a mean-field microkinetic model on RPBE//rev-vdW-DF2 (worse than guessing on published processes) predicts that Ru-on-Ru(0001) thermal ALD with (dmbd)Ru(CO)₃ dosed first, O₂ second and CH₃OH third (doses: 10 Pa for 2 s then 100 Pa for 10 s then 100 Pa for 10 s, with 5 s purges, dmbd: 2,3-dimethylbutadiene) (remark: this model missed its lab check; the model has no sink for the precursor's carbon, so any that stays limits growth; the window has gaps) has a lowest temperature of the ALD window (scanned from 50 to 400 °C) of 175 °C.

a mean-field microkinetic model on RPBE//rev-vdW-DF2 (worse than guessing on published processes) gives ABC-type thermal ALD of Rh on Rh(111) (A = [RhCl(CO)₂]2, B = CH₃CH₂I, C = H₂) (doses: 10 Pa for 2 s then 100 Pa for 10 s then 100 Pa for 10 s, with 5 s purges) (remark: this model missed its lab check; the model has no sink for the precursor's carbon, so any that stays limits growth) a lowest temperature of the ALD window (scanned from 50 to 400 °C) of 75 °C.